First-principles data

r²SCAN+rVV10 with HSE06 band edges predicts that ML indium monoselenide/hafnium ditelluride (remark: this method failed a lab check: a barrier's change between two contacts, against spectra) has an E$_c$ − E$_F$ at the interface of 0.817 eV and an E$_F$ − E$_v$ at the interface of 1.60 eV.
r²SCAN+rVV10 with HSE06 band edges gives Fm-3m Ni(100) on Fm-3m YN(100) (remark: this method failed a lab check: a barrier's change between two metals on one substrate) an E$_c$ − E$_F$ at the interface of 0.0305 eV and an E$_F$ − E$_v$ at the interface of 1.03 eV.
r²SCAN with HSE06 band edges predicts that ZrSi on SiGe(001) has an E$_c$ − E$_F$ at the interface of 0.498 eV and an E$_F$ − E$_v$ at the interface of 0.537 eV.
r²SCAN+rVV10 with HSE06 band edges gives P63/mmc Sr(0001) on F-43m LuNiSb(110) (remark: this method failed a lab check: a barrier's change between two metals on one substrate) an E$_c$ − E$_F$ at the interface of 0.321 eV and an E$_F$ − E$_v$ at the interface of 0.0229 eV.
r²SCAN+rVV10 with HSE06 band edges gives ML tin monoxide/palladium (111) (remark: the sheet didn't stay whole; this method failed a lab check: a barrier's change between two contacts, against spectra) an E$_c$ − E$_F$ at the interface of 1.86 eV and an E$_F$ − E$_v$ at the interface of 2.13 eV.
r²SCAN+rVV10 with HSE06 band edges gives I41/amd Sn(100) on P-3m1 Ge2Sb2Te5(0001) (remark: this method failed a lab check: a barrier's change between two metals on one substrate) an E$_c$ − E$_F$ at the interface of 0.00588 eV and an E$_F$ − E$_v$ at the interface of 0.327 eV.
r²SCAN+rVV10 with HSE06 band edges predicts that a film of bcc niobium (110) on cubic sodium selenide (111), fit 2 (remark: this method failed a lab check: a barrier's change between two metals on one substrate) has an E$_c$ − E$_F$ at the interface of 0.627 eV and an E$_F$ − E$_v$ at the interface of 2.32 eV.
r²SCAN+rVV10 with HSE06 band edges gives ML platinum diselenide/tantalum nitride (110) (remark: the sheet didn't stay whole; this method failed a lab check: a barrier's change between two contacts, against spectra) an E$_c$ − E$_F$ at the interface of 1.39 eV and an E$_F$ − E$_v$ at the interface of 0.355 eV.
r²SCAN with HSE06 band edges predicts that the lithium/AlGaAs$_2$ (001) interface (remark: this method failed a lab check: a barrier's change between two contacts on one III–V crystal; this method failed a lab check: a barrier's change between two nitrides or other such compounds on Si or Ge) has an E$_c$ − E$_F$ at the interface of 0.101 eV and an E$_F$ − E$_v$ at the interface of 1.64 eV.
r²SCAN+rVV10 with HSE06 band edges gives P63/mmc Zn(0001) on R-3m KErS2(0001), fit 2 (remark: this method failed a lab check: a barrier's change between two metals on one substrate; 4f levels left out) an E$_c$ − E$_F$ at the interface of 2.91 eV and an E$_F$ − E$_v$ at the interface of 0.292 eV.
r²SCAN+rVV10 with HSE06 band edges predicts that a film of γ′-Cu$_3$Al (100) on tetragonal Ca$_4$As$_2$O (101) (remark: this method failed a lab check: a barrier's change between two metals on one substrate) has an E$_c$ − E$_F$ at the interface of 0.858 eV and an E$_F$ − E$_v$ at the interface of 1.00 eV.
r²SCAN+rVV10 with HSE06 band edges gives P63/mmc Ti(10-10) on Pnma GeSe(100) (remark: this method failed a lab check: a barrier's change between two metals on one substrate) an E$_c$ − E$_F$ at the interface of 0.760 eV and an E$_F$ − E$_v$ at the interface of 0.571 eV.
r²SCAN+rVV10 with HSE06 band edges gives a film of gold (111) on rock salt-structured magnesium oxide (001) an E$_c$ − E$_F$ at the interface of 4.31 eV.
r²SCAN+rVV10 with HSE06 band edges gives a film of anti-ThCr2Si2-type La$_2$BiO$_2$ (101) on trigonal Ce$_2$N$_2$Se (01$\bar{1}$1) (remark: this method failed a lab check: a barrier's change between two metals on one substrate) an E$_c$ − E$_F$ at the interface of 0.563 eV and an E$_F$ − E$_v$ at the interface of 1.31 eV.
r²SCAN+rVV10 with HSE06 band edges gives a film of cubic TiW (111) [bcc (111)] on monoclinic CaGa$_4$O$_7$ (20$\bar{1}$) (remark: this method failed a lab check: a barrier's change between two metals on one substrate) an E$_c$ − E$_F$ at the interface of 0.212 eV and an E$_F$ − E$_v$ at the interface of 4.27 eV.
r²SCAN+rVV10 with HSE06 band edges predicts that monolayer HfS2 on Au(110) (remark: this method failed a lab check: a barrier's change between two contacts, against spectra) has an E$_c$ − E$_F$ at the interface of 0.285 eV and an E$_F$ − E$_v$ at the interface of 1.77 eV.
r²SCAN+rVV10 with HSE06 band edges gives a film of fcc silver (110) on cubic titanium cobalt antimonide (110), fit 3 (remark: this method failed a lab check: a barrier's change between two metals on one substrate) an E$_c$ − E$_F$ at the interface of 0.769 eV and an E$_F$ − E$_v$ at the interface of 0.631 eV.
r²SCAN+rVV10 with HSE06 band edges gives a film of cubic scandium arsenide (100) on cubic barium oxide (100) (remark: this method failed a lab check: a barrier's change between two metals on one substrate) an E$_c$ − E$_F$ at the interface of 0.0153 eV and an E$_F$ − E$_v$ at the interface of 3.21 eV.
r²SCAN+rVV10 with HSE06 band edges predicts that Fm-3m Pb(100) on P4/nmm SnO(001) (remark: this method failed a lab check: a barrier's change between two metals on one substrate) has an E$_c$ − E$_F$ at the interface of -0.224 eV and an E$_F$ − E$_v$ at the interface of 0.466 eV.
r²SCAN+rVV10 with HSE06 band edges predicts that a film of cubic nickel monoaluminide (110) on trigonal zirconium diselenide (0001) (remark: this method failed a lab check: a barrier's change between two metals on one substrate) has an E$_c$ − E$_F$ at the interface of 0.129 eV and an E$_F$ − E$_v$ at the interface of 0.717 eV.
r²SCAN with HSE06 band edges gives the trichromium silicide/InAlAs$_2$ (001) interface (remark: this method failed a lab check: a barrier's change between two contacts on one III–V crystal; this method failed a lab check: a barrier's change between two nitrides or other such compounds on Si or Ge) an E$_c$ − E$_F$ at the interface of 0.566 eV and an E$_F$ − E$_v$ at the interface of 0.794 eV.
r²SCAN+rVV10 with HSE06 band edges gives a film of hexagonal LaGa$_2$ (0001) on wurtz-stannite Cu$_2$HgSiS$_4$ (010) (remark: this method failed a lab check: a barrier's change between two metals on one substrate) an E$_c$ − E$_F$ at the interface of 0.686 eV and an E$_F$ − E$_v$ at the interface of 0.954 eV.
r²SCAN+rVV10 with HSE06 band edges predicts that a film of cubic MgAu (100) on rhombohedral IGZO (11$\bar{2}$0) (remark: this method failed a lab check: a barrier's change between two metals on one substrate) has an E$_c$ − E$_F$ at the interface of -0.218 eV and an E$_F$ − E$_v$ at the interface of 3.20 eV.
r²SCAN+rVV10 with HSE06 band edges predicts that R32 Ni3Se2(01-12) on Fm-3m MnO(100) (remark: this method failed a lab check: a barrier's change between two metals on one substrate) has an E$_c$ − E$_F$ at the interface of 1.67 eV and an E$_F$ − E$_v$ at the interface of 1.34 eV.
r²SCAN+rVV10 with HSE06 band edges predicts that a film of cubic HfRu (100) on tetragonal barium trisulfide (001) (remark: this method failed a lab check: a barrier's change between two metals on one substrate) has an E$_c$ − E$_F$ at the interface of 0.317 eV and an E$_F$ − E$_v$ at the interface of 2.13 eV.
r²SCAN+rVV10 with HSE06 band edges predicts that Fm-3m Ag(100) on I-4 ZnGa2Te4(100) (remark: this method failed a lab check: a barrier's change between two metals on one substrate) has an E$_c$ − E$_F$ at the interface of 0.789 eV and an E$_F$ − E$_v$ at the interface of 0.750 eV.
r²SCAN+rVV10 with HSE06 band edges predicts that a film of cubic hafnium nitride (100) on tetragonal boron arsenate (100) (remark: this method failed a lab check: a barrier's change between two metals on one substrate) has an E$_c$ − E$_F$ at the interface of 2.17 eV and an E$_F$ − E$_v$ at the interface of 4.57 eV.
Experiment gives Al on InP a Schottky barrier for electrons of 0.5 eV (300 K, n-type, highest reported value) and a Schottky barrier for holes of 0.92 eV ((100) face, 300 K, p-type, chemically etched surface, photoresponse). r²SCAN+rVV10 with HSE06 band edges gives Fm-3m Al(110) on F-43m InP(110) (remark: this method failed a lab check: a barrier's change between two metals on one substrate) an E$_c$ − E$_F$ at the interface of 0.304 eV and an E$_F$ − E$_v$ at the interface of 1.08 eV.
r²SCAN+rVV10 with HSE06 band edges gives a film of fcc gold (100) on cubic rubidium fluoride (100), fit 2 (remark: this method failed a lab check: a barrier's change between two metals on one substrate) an E$_c$ − E$_F$ at the interface of 4.17 eV and an E$_F$ − E$_v$ at the interface of 3.57 eV.
r²SCAN with HSE06 band edges gives W on InP(110) (remark: this method failed a lab check: a barrier's change between two contacts on one III–V crystal; this method failed a lab check: a barrier's change between two nitrides or other such compounds on Si or Ge) an E$_c$ − E$_F$ at the interface of 0.322 eV and an E$_F$ − E$_v$ at the interface of 1.01 eV.
r²SCAN with hybrid band edges predicts that the a-B$_2$Si$_2$O$_7$/4H-SiC interface (remark: a learned potential made the glass; this method failed a lab check: barrier for electrons) has a conduction band discontinuity (barrier for electrons) of 3.81 eV.
r²SCAN+rVV10 with HSE06 band edges gives a film of hexagonal tungsten mononitride (10$\bar{1}$0) on trigonal tellurium (10$\bar{1}$0), fit 2 (remark: this method failed a lab check: a barrier's change between two metals on one substrate) an E$_c$ − E$_F$ at the interface of 0.148 eV and an E$_F$ − E$_v$ at the interface of 0.263 eV.